Simulation summary

| compound | symmetry | system | theory | site-averaged nickel 2p3/2 XPS binding energy calculated with a core hole [eV] | largest Ni 2p3/2 core-level shift between any two sites [eV] |
|---|---|---|---|---|---|
| Rh₅NiTiHf | P4/mmm | element: Ni | r2SCAN, with a core hole | 852.16 | 0.00 |
| Ni₂SmSb₂ | P4/nmm | - | r2SCAN, with a core hole | 852.47 | 0.47 |